First-principles data

Q: What does r2SCAN+rVV10//rev-vdW-DF2 give for CH$_{3}$N(CH$_{2}$)CH$_{3}$* + O* → CH$_{3}$N(CH)CH$_{3}$* + OH* on Ru(0001) (remark: the same calculation in rev-vdW-DF2 missed its lab check)?
A: The ΔE‡ from the separately adsorbed reactants is 1.57 eV.

Task: estimate the rev-vdW-DF2 result for the reaction N2H4* + Cl* → NH2NH* + HCl* on Rh(111) precovered with 6.0 Cl per nm² (1.01 nm² cell) (remark: this method missed its lab check on clean surfaces' barriers).
Answer: ΔE‡ from the separately adsorbed reactants 1.49 eV, reverse activation barrier from the separately adsorbed products 0.61 eV and E$_{TS}$(covered) − E$_{TS}$(clean), both relative to the gas phase 0.36 eV

Task: estimate the r2SCAN+rVV10//rev-vdW-DF2 result for the reaction IrF2* + H* → IrF* + HF* on Ir(111) (remark: the same calculation in rev-vdW-DF2 missed its lab check).
Answer: ΔE‡ from the separately adsorbed reactants 0.38 eV

Task: estimate the rev-vdW-DF2 result for the reaction MoF6* + AlH2* → MoF5* + AlH2F* on Mo(110) (remark: this method missed its lab check; an adsorbed state has a lower form, perhaps behind a barrier; a lower path, on which other bonds change too, may exist; only an estimate, as no saddle converged).
Answer: ΔE‡ from the separately adsorbed reactants 0.23 eV